{"formula": "reaction of SiF(OH)2(CH3) with H2O2 in water to give SiF(OH)2(OCH3) and H2O", "case": "1 molar in pure water, molecules treated as undissociated, explicit solvent omitted", "xc": "PBE0-D3(BJ)/SMD//B3LYP-D4", "remark": "checked against only a few measurements", "Gibbs energy of reaction at 25 °C [kJ/mol]": -314.7}
{"formula": "reaction of H2O2 with Si(OH)3(PH2) in water to give H2O and Si(OH)3(OPH2)", "case": "1 molar in pure water, molecules treated as undissociated, explicit solvent omitted", "xc": "PBE0-D3(BJ)/SMD//B3LYP-D4", "remark": "checked against only a few measurements", "Gibbs energy of reaction at 25 °C [kJ/mol]": -384.5}
{"formula": "the aqueous reaction H2O2 + Si(OH)(NHSiH3)3 → SiH3(NH2) + Si(OH)(OOH)(NHSiH3)2", "case": "undissociated molecules at 1 mol/L in pure water, no explicit solvent", "xc": "LC-ωPBE-D3(BJ)/SMD//B3LYP-D4", "remark": "checked against only a few measurements", "Gibbs energy of reaction at 25 °C [kJ/mol]": -7.0}
{"formula": "the aqueous reaction NH2OH + H16OSi10 (SMILES O[SiH]1[SiH]2[SiH2][SiH]3[SiH2][SiH]([SiH2]2)[SiH2][SiH]1[SiH2]3) → H17NO2Si10 (SMILES NO[Si]1(O)[SiH]2[SiH2][SiH]3[SiH2][SiH]([SiH2]2)[SiH2][SiH]1[SiH2]3) + H2", "case": "undissociated molecules at 1 mol/L in pure water, no explicit solvent", "xc": "ωB97M-V/SMD//B3LYP-D4", "remark": "checked against only a few measurements", "Gibbs energy of reaction at 25 °C [kJ/mol]": -66.5, "electronic energy of reaction [kJ/mol]": -68.9}
{"formula": "the aqueous reaction H2O2 + [SiF3(SiH2BH3)]⁻ → H2O + [SiF3(OSiH2BH3)]⁻", "case": "undissociated molecules at 1 mol/L in pure water, no explicit solvent", "xc": "r2SCAN-D4/SMD//B3LYP-D4", "remark": "checked against only a few measurements", "Gibbs energy of reaction at 25 °C [kJ/mol]": -518.1}
{"formula": "the aqueous reaction H2O2 + H10O7Si5 (SMILES O[Si]1(O)O[SiH2]O[SiH2]O[SiH2]O[SiH2]O1) → Si(OH)2(OOH)(OSiH2OSiH2OSiH2OSiH2OH)", "case": "undissociated molecules at 1 mol/L in pure water, no explicit solvent", "xc": "DLPNO-CCSD(T)/CBS//B3LYP-D4 plus ωB97M-V/SMD solvation", "remark": "checked against only a few measurements", "Gibbs energy of reaction at 25 °C [kJ/mol]": 51.3}
{"formula": "reaction CH3C(O)OOH(aq) + SiF3(SiH(SiH3)2)(aq) → CH3COOH(aq) + SiF3(OSiH(SiH3)2)(aq)", "case": "1 molar in pure water, molecules treated as undissociated, explicit solvent omitted", "xc": "ωB97M-V/SMD//B3LYP-D4", "remark": "checked against only a few measurements", "Gibbs energy of reaction at 25 °C [kJ/mol]": -513.3, "electronic energy of reaction [kJ/mol]": -519.9}